We ran DFT-r2SCAN on orthorhombic C4Ti3Zr (Cmmm, orthorhombic) and found that its density of states within about 0.2 eV of the Fermi level is 0.132 states/eV per atom.
We ran DFT-PBEsol on trigonal BiHPbZn (P3m1, trigonal) and found that its density of states within about 0.2 eV of the Fermi level is 0.111 states/eV per atom.
We ran r2SCAN+rVV10 on hexagonal TaTi5 (P6/mmm, hexagonal) and found that its density of states within about 0.2 eV of the Fermi level is 1.037 states/eV per atom.
When tetragonal C3Hf3N2Nb2 (I4/mmm, tetragonal) is calculated with DFT-HSE06, the density of states within about 0.2 eV of the Fermi level is 0.273 states/eV per atom.
When MgTiRh4Zn2 (P4/mmm) is calculated with MGGAC, the density of states within about 0.2 eV of the Fermi level is 0.350 states/eV per atom.
When monoclinic Ge3Nb2Zr2 (C2/m, monoclinic) is calculated with SG4, the density of states within about 0.2 eV of the Fermi level is 0.435 states/eV per atom.
We ran DFT-PBEsol on VNi3AlGa (Pmm2) (on the lattice of TaNi3AlGa) and found that its density of states within about 0.2 eV of the Fermi level is 0.883 states/eV per atom, its spin polarisation near the Fermi level is -5.71 % and its largest spin moment on one atom is 0.832 μB.
We ran TM on HfNb2Sn (P21/m) and found that its density of states within about 0.2 eV of the Fermi level is 0.879 states/eV per atom.
When rhombohedral Rh (elemental rhodium) (R-3m, rhombohedral) (at 1.5 GPa) is calculated with TASK, the density of states within about 0.2 eV of the Fermi level is 1.439 states/eV per atom and the mean Fermi velocity is 4.278 10⁵ m/s.
We ran DFT-PBEsol on BaAg2GaSe4 (I-42m) and found that its density of states within about 0.2 eV of the Fermi level is 0.361 states/eV per atom.
We ran BEEF-vdW on cubic IrV2 (Fd-3m, cubic) (on the lattice of Cr2Ir) and found that its density of states within about 0.2 eV of the Fermi level is 0.477 states/eV per atom.
We ran HISS on triclinic OsRuZr8 (P-1, triclinic) (-0.8% uniaxial strain along [001]) and found that its density of states within about 0.2 eV of the Fermi level is 0.831 states/eV per atom.
When rhombohedral Co3Ge3SiV (R3, rhombohedral) is calculated with DFT-r2SCAN, the density of states within about 0.2 eV of the Fermi level is 0.892 states/eV per atom.
We ran mBEEF on PuOs2Si2 (I4/mmm) and found that its density of states within about 0.2 eV of the Fermi level is 1.373 states/eV per atom, its spin polarisation near the Fermi level is 57.82 % and its largest spin moment on one atom is 5.151 μB.
We ran DFT-PBEsol on HgPbZn2Te4 (C2/m) and found that its density of states within about 0.2 eV of the Fermi level is 0.338 states/eV per atom.
When monoclinic As4Fe2MoTi (Pm, monoclinic) is calculated with HISS, the density of states within about 0.2 eV of the Fermi level is 0.165 states/eV per atom, the spin polarisation near the Fermi level is 35.96 % and the largest spin moment on one atom is 3.246 μB.
When monoclinic BIn3P2Sb2 (Pm, monoclinic) is calculated with vdW-DF, the density of states within about 0.2 eV of the Fermi level is 0.413 states/eV per atom.
When tetragonal MnNiP2Y (I-4m2, tetragonal) is calculated with DFT (LDA), the density of states within about 0.2 eV of the Fermi level is 0.752 states/eV per atom.
We ran r2SCAN+D3(BJ)-ATM on trigonal CNSi2Zr4 (P-3m1, trigonal) (on the lattice of Ti4Si2CN) and found that its density of states within about 0.2 eV of the Fermi level is 0.293 states/eV per atom.
We ran DFT-HSE06 on tetragonal Pd3Y2Zn (P4/mmm, tetragonal) (-1% biaxial strain in the (001) plane) (remark: doubtful: the k-mesh, or the interpolation on it, may be too coarse) and found that its density of states within about 0.2 eV of the Fermi level is 0.472 states/eV per atom, its energy relative to the unstrained cell is 1.796 meV/atom and its mean in-plane stress, positive in tension is -1.260 GPa.
When hexagonal Al6FeZn2 (P-62m, hexagonal) (+1% biaxial strain in the (0001) plane) is calculated with DFT-r2SCAN, the density of states within about 0.2 eV of the Fermi level is 0.379 states/eV per atom, the energy relative to the unstrained cell is 2.096 meV/atom and the mean in-plane stress, positive in tension is 2.328 GPa.
When tetragonal HgMnZr2 (P4/mmm, tetragonal) (at 7.5 GPa) is calculated with vdW-DF3-opt2, the density of states within about 0.2 eV of the Fermi level is 0.833 states/eV per atom and the mean Fermi velocity is 3.273 10⁵ m/s.
We ran DFT-r2SCAN on orthorhombic IrMnTi (Imma, orthorhombic) and found that its density of states within about 0.2 eV of the Fermi level is 0.997 states/eV per atom and its largest spin moment on one atom is 2.845 μB.
We ran DFT-PBEsol on AgAl (Pm-3m) and found that its density of states within about 0.2 eV of the Fermi level is 0.444 states/eV per atom and its mean Fermi velocity is 8.003 10⁵ m/s.